RPBE ΔSCF on r2SCAN+rVV10 geometries predicts that a surface Cu atom (bonded to 8 Cu, and to Si of the adsorbate; level with the adsorbate-free surface's top heavy atom; one of 2 alike) beside reacted Si2Cl6 (split into Cl5Si2 (on Cu) and Cl (on Cu)) on clean Cu(100) surface (coverage 0.99 per nm²) (remark: its lab check passed, but had no case like this; other products may be lower) has a core-level Cu 2p3/2 binding energy (from the Fermi level, calibrated to one measured line) of 932.87 eV and a core-level Cu 2p3/2 binding-energy shift (relative to the substrate's own line) of 0.06 eV.